YTiZn4 in F-43m / r²SCAN / field gradient Vzz (Y) 0.00 ×10²¹ V/m² / field gradient Vzz (Ti) 0.00 ×10²¹ V/m² / field gradient Vzz (Zn) 2.68 ×10²¹ V/m² / field gradient's asymmetry (Zn) 0.00 / quadrupole coupling size (Zn) 7.90 MHz / highest NQR line (Zn) 2.37 MHz